## tetragonal CaHfV2O8 [I-4m2, tetragonal]
r2SCAN results
electronic permittivity: 4.31
ionic permittivity: 10.4
refractive index: 2.07
birefringence: 0.210
reflectance below the gap: 0.122
electronic polarisability: 18.7 Å³ per formula unit